Calculated properties

Compound & Space group & System & Method & Remark & Result \\
\hline
aluminium tantalate & F-43m & in the AlVO$_4$ lattice & PBE0-1/3 & - & lowest optical phonon at the zone centre (negative if imaginary) -229.6 cm⁻¹ \\
LiSr$_2$AgO$_4$ & P4/mmm & uniaxial strain ε = +1.5% along [001] & HSEsol & - & lowest optical phonon at the zone centre (negative if imaginary) 97.50 cm⁻¹ \\
Mg$_2$AgGaSe$_4$ & I-42m & - & DFT-PBEsol & - & lowest optical phonon at the zone centre (negative if imaginary) 42.37 cm⁻¹; mean electronic relative permittivity 6.529; long-wavelength refractive index (mean over directions) 2.555; birefringence (extraordinary less ordinary index) -0.071 \\
Mg$_2$CaBN$_3$ & P6$_3$/mmc & (0001) in-plane biaxial strain of -1.5%, no out-of-plane cell relaxation & DFT-HSE06 & - & lowest optical phonon at the zone centre (negative if imaginary) 47.35 cm⁻¹ \\
triclinic Ag2BeGeTe3Se & P1 & biaxial ε∥ = +3%, (001) plane & DFT-PBEsol & - & lowest optical phonon at the zone centre (negative if imaginary) 28.02 cm⁻¹ \\
BaGeF & R-3m & - & DFT-PBEsol & - & lowest optical phonon at the zone centre (negative if imaginary) 69.96 cm⁻¹ \\
CdBeSSe & P3m1 & - & DFT-PBEsol & - & lowest optical phonon at the zone centre (negative if imaginary) 21.54 cm⁻¹ \\
CuAl2-type Ta$_2$Ni & - & -1.5% (001) biaxial strain & DFT-HSE06 & - & lowest optical phonon at the zone centre (negative if imaginary) 65.40 cm⁻¹ \\
Heusler ZrRu$_2$Sn & - & +0.5% (001) biaxial strain & rev-vdW-DF2 & - & lowest optical phonon at the zone centre (negative if imaginary) 178.7 cm⁻¹ \\
cubic zirconium monocarbide & - & uniaxial strain ε = -2% along [111] & DFT-PBEsol & - & lowest optical phonon at the zone centre (negative if imaginary) 435.7 cm⁻¹ \\
Ca$_6$Si$_2$O & Fm-3m & - & DFT-r2SCAN & - & lowest optical phonon at the zone centre (negative if imaginary) -69.12 cm⁻¹ \\
Ca$_8$N$_2$P$_2$TeSe & Amm2 & - & DFT-PBEsol & - & lowest optical phonon at the zone centre (negative if imaginary) -27.82 cm⁻¹ \\
NbMoSe3Te & P3m1 & - & r²SCAN+D3(BJ) & - & lowest optical phonon at the zone centre (negative if imaginary) 23.45 cm⁻¹ \\
CsRbNa$_2$BrCl$_3$ & Cm & - & DFT-PBEsol & - & lowest optical phonon at the zone centre (negative if imaginary) 49.47 cm⁻¹; mean electronic relative permittivity 2.564; long-wavelength refractive index (mean over directions) 1.601 \\
Cu2ZnPbTe4 & I-42m & - & DFT-PBEsol & metallic, and in good metals electrons carry most of the heat; the lattice part leaves out scattering by electrons, so may be too high & lowest optical phonon at the zone centre (negative if imaginary) 43.63 cm⁻¹; mean lattice thermal conductivity at 300 K 5.521 W/(m K); lattice thermal conductivity across the c axis at 300 K 5.775 W/(m K); lattice thermal conductivity along the c axis at 300 K 5.014 W/(m K); mean lattice thermal conductivity at 300 K with a single isotope of each element 5.591 W/(m K) \\
Ag$_5$Cu & P4/mmm & - & DFT-PBEsol & - & lowest optical phonon at the zone centre (negative if imaginary) 59.71 cm⁻¹ \\